## CdSr2PAs (Cmc21), (110) surface, 12.6 Å thick layer
HSE06 results
ionization potential: 3.09 eV

## TaNO (I41md), (110) surface, 9.7 Å film
HSEsol+SOC results
ionization potential: 7.08 eV

## Li-Ce-Bi compound Li3CeBi2 (P-3m1), (10-10) surface, 12.1 Å thick layer
r2SCAN results
ionization potential: 3.88 eV

## AsP, atomically thin sheet
HISS results
ionization potential: 6.60 eV

## InAlSe3 (indium aluminum selenide) (R3m), atomically thin sheet, thickness 1 layer
TASK results
remark: doubtful
ionization potential: 6.70 eV

## SrAuAs (I41md), (110) surface, 12.4 Å film
HSE06 results
remark: doubtful: this k-mesh is coarse for a metal
ionization potential: 3.92 eV

## Zn3Hg2S4Se (Cm), (010) surface, 3.9 Å thick layer
HISS results
ionization potential: 6.76 eV

## SrBaNCl (R3m), (11-20) surface, 11.8 Å thick layer
HSE06 results
ionization potential: 2.82 eV

## Ti2GeO6 (P42/mnm), (001) surface, 8.8 Å thick layer
LDA+U results
ionization potential: 6.37 eV

## BaV2F12 (P1), sheet, 1 layer
SG4 results
ionization potential: 9.76 eV

## KGeO6I (P312), (11-20) surface, 7.6 Å film
PBEsol results
ionization potential: 6.68 eV

## SiBiTe3 (R-3), atomically thin sheet, layer count 3
r²SCAN+D3(BJ) results
ionization potential: 5.16 eV